1. LiCl (100) (Fm-3m) on Si2CN4 (100) (Aea2): r²SCAN+rVV10 W_sep 0.430 J/m2, closest atomic contact across the interface 1.94 angstrom, interface dipole barrier -1.14 eV
2. Hf2S (10-12) (P6_3/mmc) contact to SrTe (100) (Fm-3m): r²SCAN+rVV10 with HSE06 band edges (remark: this method failed a lab check: a barrier's change between two metals on one substrate) n-type barrier height 0.0524 eV, p-type barrier height 2.15 eV
3. BaMgF4 (010) (Cmc2_1) on LaSeF (10-12) (P6_3/mmc): r²SCAN+rVV10 W_sep 1.19 J/m2, closest atomic contact across the interface 2.41 angstrom, interface dipole barrier 0.439 eV
4. NaCl (001)–Ir (111) interface: r²SCAN+rVV10 with HSE06 band edges n-type barrier height 3.56 eV
5. Pd (111) (Fm-3m) on BaNiO3 (10-10) (P6_3/mmc): r²SCAN+rVV10 closest atomic contact across the interface 2.11 angstrom, interface dipole barrier 2.39 eV
6. polar orthorhombic hafnia-type ZrO2 (100)–Ru (0001) interface: r²SCAN+rVV10 vertical distance across the interface 1.68 angstrom
7. Pm-3m Ni3Si(100) on Fd-3m LuRh2(100): r²SCAN+rVV10 W_sep 4.11 J/m2, closest atomic contact across the interface 2.43 angstrom, contact potential difference Φ(Ni3Si) − Φ(LuRh2) 0.742 eV
8. NbO2 (100) (I4_1/a)/MoTe2 (0001) (P6_3/mmc) heterojunction: r²SCAN+rVV10 with HSE06 band edges band offset VBM(NbO2) − VBM(MoTe2) -0.171 eV, band offset CBM(NbO2) − CBM(MoTe2) 0.138 eV
9. Pbam Bi2Al4O9(010) on F-43m SiGe(110): r²SCAN+rVV10 with HSE06 band edges band offset VBM(Bi2Al4O9) − VBM(SiGe) -3.16 eV, band offset CBM(Bi2Al4O9) − CBM(SiGe) -0.304 eV
10. Nd (0001) (P6_3/mmc) on CaZnF4 (101) (I4_1/a), lattice match 2: r²SCAN+rVV10 (remark: this method failed a lab check: work of separation) W_sep 2.32 J/m2
11. Li (110) (Im-3m) on NiPS3 (001) (C2/m): r²SCAN+rVV10 (remark: this method failed a lab check: work of separation) W_sep 0.999 J/m2
12. junction between KNbO3 and LaAl0.5Y0.5O3, coherently strained to (001)-oriented SrTiO3: a dielectric-dependent hybrid with spin–orbit coupling band offset VBM(KNbO3) − VBM(LaAl0.5Y0.5O3) 0.0725 eV, calculated band gap of KNbO3 2.98 eV, calculated band gap of LaAl0.5Y0.5O3 6.82 eV
13. monolayer BiTeI stacked on monolayer HfNBr: r²SCAN+rVV10 adhesion energy 11.8 meV/Å², d_interlayer 3.62 angstrom, interfacial dipole step ΔV 0.0431 eV
14. NbP (103) (I4_1md) contact to Ag2ZnSiS4 (010) (Pc): r²SCAN+rVV10 with HSE06 band edges (remark: this method failed a lab check: a barrier's change between two metals on one substrate) n-type barrier height 1.40 eV, p-type barrier height 1.58 eV
15. Ba2BiSbO6 (0001) (R-3)/MoTe2 (0001) (P6_3/mmc) heterojunction: r²SCAN+rVV10 with HSE06 band edges band offset VBM(Ba2BiSbO6) − VBM(MoTe2) 0.765 eV, band offset CBM(Ba2BiSbO6) − CBM(MoTe2) 2.26 eV
16. MnBi (10-10) (P6_3/mmc) on Ba2ZnN2 (001) (I4/mmm), lattice match 2: r²SCAN+rVV10 (remark: this method failed a lab check: work of separation) W_sep 0.722 J/m2